Q: What does PBEsol give for chalcopyrite CuGaTe2 [I-42d]?
A: The Debye characteristic temperature from elastic data is 233.4 K.
As measured, CuGaTe2 (I-42d) has a Debye temperature of 183 K (chalcopyrite).

Task: estimate the AM05 result for Al.
Answer: Debye characteristic temperature from elastic data 487.4 K
Experiment gives it a Debye temperature of 428 K (fcc).

Task: estimate the PBEsol result for NbAgCuAl [P4mm].
Answer: Debye characteristic temperature from elastic data 386.5 K